* cubic RhNi₄GdH₇ [F4̄3m]: DFT-r2SCAN shortest Ni–H distance 1.62 Å, shortest Rh–H distance 1.79 Å, shortest Gd–H distance 2.63 Å
* trigonal Au₂AcNaP₂ [P3̄m1]: DFT-r2SCAN shortest Au–P distance 2.51 Å, shortest Na–Au distance 3.13 Å, shortest Ac–P distance 3.20 Å
* monoclinic Pd₃NiTiZrHfAs₄ [Pm]: DFT-r2SCAN shortest Ni–As distance 2.39 Å, shortest Pd–As distance 2.47 Å, shortest Ti–As distance 2.53 Å, shortest Hf–As distance 2.71 Å, shortest Zr–As distance 2.74 Å
* orthorhombic HfCdCsF₇ [Cmcm]: DFT-r2SCAN shortest Hf–F distance 2.02 Å, shortest Cd–F distance 2.22 Å, shortest Cs–F distance 3.03 Å
* Ag6MgMo10O33 [P1]: r2SCAN+U shortest Mo–O distance 1.69 Å, shortest Mg–O distance 1.98 Å, shortest Ag–O distance 2.17 Å
* tetragonal Fe₅MnTa₂B₂ [P4/mbm]: DFT-r2SCAN shortest Fe–B distance 2.09 Å, shortest Ta–B distance 2.44 Å, shortest Mn–Fe distance 2.46 Å
* orthorhombic PdFe₂Y₆ [Immm]: DFT-r2SCAN minimum Fe–Fe interatomic distance 2.15 Å, shortest Y–Fe distance 2.80 Å, shortest Y–Pd distance 3.01 Å
* triclinic CaSb₃ [P1̄]: r2SCAN+rVV10 minimum Sb–Sb interatomic distance 2.83 Å, shortest Ca–Sb distance 3.26 Å
* rhombohedral BiRa₂At [R3̄m]: r2SCAN+rVV10 shortest Ra–Bi distance 3.57 Å, shortest Ra–At distance 3.90 Å
* YZrRu4 [F-43m]: DFT-r2SCAN minimum Ru–Ru interatomic distance 2.61 Å, shortest Y–Ru distance 3.07 Å, shortest Zr–Ru distance 3.07 Å
* orthorhombic Ga₂NiCa₃ [Pnma]: DFT-r2SCAN shortest Ni–Ga distance 2.41 Å, shortest Ca–Ni distance 2.93 Å, shortest Ca–Ga distance 2.99 Å
* ZrCo2P2 [I4/mmm]: DFT-r2SCAN shortest Co–P distance 2.19 Å, shortest Zr–P distance 2.85 Å
* Eu2Co4GeSi3 [P4mm]: DFT-r2SCAN shortest Co–Si distance 2.25 Å, shortest Co–Ge distance 2.32 Å, shortest Eu–Si distance 3.08 Å, shortest Eu–Ge distance 3.09 Å
* monoclinic Sc₆Ge₂SbTe₃ [C2/m]: DFT-r2SCAN shortest Sc–Ge distance 2.70 Å, shortest Sc–Sb distance 2.87 Å, shortest Sc–Te distance 2.93 Å
* Cr2Cu2As3O [P4/nmm]: r2SCAN+rVV10 shortest Cr–O distance 1.97 Å, shortest Cu–As distance 2.39 Å, shortest Cr–As distance 2.46 Å, minimum As–As interatomic distance 2.71 Å
* monoclinic UIn₂Br₂Cl₄ [C2/m]: r2SCAN+U shortest U–Cl distance 2.64 Å, shortest U–Br distance 2.79 Å, shortest In–Cl distance 3.06 Å
* tetragonal AuPd₃Zr₈ [P4/mmm]: DFT-r2SCAN shortest Zr–Pd distance 2.89 Å, shortest Zr–Au distance 2.99 Å
* monoclinic HgAgKBr₄ [P2₁/m]: r2SCAN+rVV10 shortest Hg–Br distance 2.56 Å, shortest Ag–Br distance 2.66 Å, shortest K–Br distance 3.28 Å
* triclinic C₂₀H₁₈N₄NiO₆ [P1̄]: r2SCAN+rVV10 shortest N–Ni distance 2.04 Å
* tetragonal ordered Hf₀.₅Zr₀.₅NiCuAl [P4̄m2]: DFT-r2SCAN shortest Cu–Al distance 2.63 Å, shortest Hf–Cu distance 2.63 Å, shortest Hf–Ni distance 2.64 Å, shortest Ni–Al distance 2.64 Å, shortest Zr–Ni distance 2.66 Å
* BaAl2Te4 [Cccm]: r2SCAN+rVV10 shortest Al–Te distance 2.62 Å, shortest Ba–Te distance 3.59 Å
* monoclinic Ga₃Pd₂Ba₂ [C2/m]: DFT-r2SCAN shortest Pd–Ga distance 2.57 Å, shortest Ba–Pd distance 3.25 Å
* GdTaC2 [R-3m]: DFT-r2SCAN shortest Ta–C distance 2.26 Å, shortest Gd–C distance 2.50 Å
* orthorhombic Zn₂SrF₇ [Cmmm]: DFT-r2SCAN shortest Zn–F distance 1.92 Å, shortest Sr–F distance 2.56 Å